compound; space group; system; method; remark; result
RbAlSbH; R3m, No. 160; V_Sb⁰, 32-atom cell, from the pure elements; hybrid DFT (HSE06); doubtful: it includes the strain energy of another functional's geometry; defect formation energy 3.50 eV
SnGe₃Si₁₀; Cm, No. 8; V_Ge⁰ (site 3 of 3), 28-atom cell, from the pure elements; PET-MAD-S 1.6 (machine-learned potential); -; defect formation energy 3.33 eV
YCo₂Ni₂Sn₆; Fmm2, No. 42; -; MS-PBEl; -; density of electronic states g(E) within roughly 0.4 eV on either side of the Fermi level 0.550 states/eV per atom
InGa₆AsSb₆; P1, No. 1; Asᵢ⁰, 42-atom cell, from the pure elements; DFT (LDA); doubtful: it includes the strain energy of another functional's geometry; defect formation energy 1.70 eV
Ru₃Co₂Ni₂; R3̄m, No. 166; -; PBEsol+DMFT; -; "largest paramagnetic-state d-shell local moment at long times 0.532 μ_B; largest equal-time local magnetic moment of any d shell 1.613 μ_B; quasiparticle mass renormalization 1.699"
(100) LuCoH₃ surface; Cmcm, No. 63; 7.1 Å film; hybrid DFT (HSE06); -; calculated E_gap 0.71 eV
YBiO4; C2/c; (010) surface, 16.6 Å film; DFT (PBEsol); -; E_vac − E_CBM 6.27 eV
(010) NbCo₆Al₅ surface; Cmmm, No. 65; 6.1 Å film; DFT (PBEsol); doubtful; net magnetic moment μ 0.05 μB per atom
Hf₂TiCu₃Ga₃; Amm2, No. 38; -; WC; doubtful: it includes the strain energy of another functional's geometry; ΔH_f -0.37 eV/atom
Ba₄Ca₅; I4/mmm, No. 139; Caᵢ⁰, 27-atom cell, Ca-rich; DFT (r2SCAN); -; defect formation energy 1.37 eV
Y₃Sc₂GaSe₆; Cm, No. 8; -; MACE-MPA-0 (machine-learned potential); -; ΔH_f -1.51 eV/atom
KNa₂Au₃P₂; R3̄m, No. 166; V_P⁰, 32-atom cell, from the pure elements; PET-OMat-S+D3(BJ) (machine-learned potential); -; defect formation energy 1.69 eV
(010) HfW₃C₄ surface; C2/m, No. 12; 7.8 Å film; DFT (r2SCAN); -; "mean NN distance 2.065 Å; distance between the top and bottom atomic planes of the slab 6.396 Å; shortest interatomic distance d_min 1.991 Å"
HfSn₂S₄Se₂; C2/m, No. 12; -; rVV10; -; ΔH_f -0.74 eV/atom
Pd2NiAu; R-3m; (11-20) surface, 6.9 Å film; hybrid DFT (HSE06); doubtful: the cells may be in different spin or electronic states, so their differences needn't come from the stated change; net magnetic moment μ 0.46 μB per atom
TaWC; P-3m1; -; hybrid DFT (HSE06); -; "C33 580.4 GPa; C44 169.3 GPa; ν (Hill average) 0.256"